First-principles data

Ba2 O7 Si2 Zn1 (No. 15), calculated at 300 K by r2SCAN → 50% thermal conductivity accumulation frequency at 100 nm grain size 57 cm⁻¹, 90% thermal conductivity accumulation frequency at 100 nm grain size 211 cm⁻¹
Ba2 Cu1 Ir1 O6 (No. 87), calculated at 300 K by r2SCAN → 50% thermal conductivity accumulation frequency at 100 nm grain size 69 cm⁻¹, 90% thermal conductivity accumulation frequency at 100 nm grain size 197 cm⁻¹
Mg2CoTa2O8 (C2/c), at 600 K by r²SCAN+U → 50% thermal conductivity accumulation frequency at 100 nm grain size 69 cm⁻¹, 90% thermal conductivity accumulation frequency at 100 nm grain size 415 cm⁻¹
K1 Na1 Nb1 O5 Pr1 (No. 129), calculated at 300 K by r2SCAN → 50% thermal conductivity accumulation frequency at 100 nm grain size 66 cm⁻¹, 90% thermal conductivity accumulation frequency at 100 nm grain size 378 cm⁻¹
Ba3 Mg1 O9 Pt2 (No. 194), calculated at 600 K by r2SCAN → 50% thermal conductivity accumulation frequency at 100 nm grain size 53 cm⁻¹, 90% thermal conductivity accumulation frequency at 100 nm grain size 169 cm⁻¹
Na2 O12 P4 Sr1 (No. 125), calculated at 300 K by r2SCAN → 50% thermal conductivity accumulation frequency at 100 nm grain size 92 cm⁻¹, 90% thermal conductivity accumulation frequency at 100 nm grain size 502 cm⁻¹
Ba2PCl (R-3m), at 300 K by r²SCAN+rVV10 → 50% thermal conductivity accumulation frequency at 100 nm grain size 56 cm⁻¹, 90% thermal conductivity accumulation frequency at 100 nm grain size 99 cm⁻¹
F4 Fe1 (No. 14), calculated at 300 K by r²SCAN+U+rVV10 → 50% thermal conductivity accumulation frequency at 100 nm grain size 73 cm⁻¹, 90% thermal conductivity accumulation frequency at 100 nm grain size 383 cm⁻¹